HSE06+D3(BJ) gives C14H14N4O6 [No. 2] a calculated Eg^dir of 3.532 eV.

SOGGA11-X predicts that antiperovskite Sr3SnO [Pm-3m] (+1.5% shear strain between [110] and [001]) has a calculated Eg^dir of 1.452 eV, a strain energy per atom of 0.848 meV atom⁻¹ and a shear stress component of 0.665 GPa.

HSE06 predicts that MgCu2SiSe4 [Pmn21] (+1.5% biaxial strain in the (010) plane) has a calculated Eg^dir of 2.050 eV.

Experimentally, unstrained SiC (3C, F-43m) has a smallest direct gap of 6.0 eV (298 K). PBEsol gives 15R-SiC [R3m] (+0.75% shear strain between [11-20] and [1-100]) a calculated Eg^dir of 3.130 eV.

GW (G0W0@PBEsol) predicts that C8H6Se2 [No. 14] has a calculated Eg^dir of 4.082 eV.

PBEsol predicts that SrMg5Te6 [C2/m] has a calculated Eg^dir of 1.345 eV.

B3PW91 predicts that MgO8P2Sn [No. 12] has a calculated Eg^dir of 5.227 eV.

evGW0@r2SCAN predicts that Al4BaPbSe4Te4 [No. 21] has a calculated Eg^dir of 2.835 eV and a median optical excitation energy of 5.497 eV.

AK13 gives P2TeS8 [C2/m] a calculated Eg^dir of 1.495 eV.

HSE06 predicts that ordered PbSe0.625S0.125Te0.25 [No. 22] has a calculated Eg^dir of 0.685 eV.

TASK predicts that C2H6N10O2 [P-1] (-2% biaxial strain in the (001) plane) has a calculated Eg^dir of 4.059 eV.

HSE06+D3 predicts that C7Cl5N [Pc] has a calculated Eg^dir of 4.044 eV.

LDA predicts that Br4Cl2LiRbTe [No. 5] has a calculated Eg^dir of 2.633 eV.

HSE06 predicts that MgHgZn3Te5 [Imm2] has a calculated Eg^dir of 1.662 eV.

HSE06 gives Rb2CaSnTe4 [I-42m] a calculated Eg^dir of 2.104 eV.

r2SCAN predicts that CdCu2GeTe4 [No. 121] has a calculated Eg^dir of 0.157 eV.

HSEsol gives ordered MgTiIrIn0.5Al0.5 [No. 115] (-0.5% biaxial strain in the (001) plane) a calculated Eg^dir of 1.513 eV and a median optical excitation energy of 3.216 eV.

HSEsol gives Al2AuCuSe4 [No. 82] a calculated Eg^dir of 1.672 eV.

HSE06 predicts that Ca3Ga3O14SbSi2 [No. 150] (+1.5% biaxial strain in the (0001) plane) has a calculated Eg^dir of 5.525 eV, a direction-averaged hole mass mh (harmonic mean) of 3.476 mₑ, a strain energy per atom of 3.090 meV atom⁻¹ and an average in-plane stress (σxx + σyy)/2 (tensile > 0) of 2.652 GPa.

r2SCAN+D4 gives C4H4N8O2 [No. 14] (at 4.5 GPa) a calculated Eg^dir of 2.343 eV.

rVV10 gives C18H4I4N4S4 [No. 2] (at 6 GPa) a calculated Eg^dir of 1.058 eV.

HISS gives ordered Zr0.5Ti0.5S3 [No. 2] a calculated Eg^dir of 1.978 eV.

revPBE0 gives ordered K0.5Na0.5NbO3 [No. 8] a calculated Eg^dir of 4.146 eV.

HSE06 gives Bi2NiRuZr2 [No. 122] a calculated Eg^dir of 1.009 eV, a Voigt–Reuss–Hill shear modulus of 64.31 GPa, a Young's modulus (Voigt–Reuss–Hill average) of 165.9 GPa, an elastic constant C11 of 229.3 GPa, an elastic constant C12 of 82.24 GPa and an elastic constant C13 of 83.05 GPa.

r2SCAN predicts that ordered Cd0.4Zn0.6Se0.6Te0.4 [No. 160] (at 1 GPa) has a calculated Eg^dir of 0.400 eV.

MS-PBEl predicts that cadmium aluminate [No. 111] has a calculated Eg^dir of 2.783 eV.

GW (G0W0@PBEsol) predicts that AsKSn [No. 186] has a calculated Eg^dir of 0.525 eV.

r2SCAN+D4 gives CH3N3O2Se [No. 2] a calculated Eg^dir of 3.958 eV.

HSE06 predicts that HfTiMo2O10 [P-1] (+1.6% uniaxial strain along [001]) has a calculated Eg^dir of 3.815 eV, a strain energy per atom of 2.844 meV atom⁻¹ and a stress along the uniaxial loading direction (positive for tension) of 3.599 GPa.

r2SCAN predicts that ordered Y3Sc0.5In0.5N4 [No. 10] (+1.6% uniaxial strain along [100], other dimensions held) has a calculated Eg^dir of 0.903 eV.

GW (G0W0@HSE06) gives BiPbRb [No. 186] a calculated Eg^dir of 0.679 eV.

LDA predicts that MgZn4S2Se3 [R3m] has a calculated Eg^dir of 1.560 eV.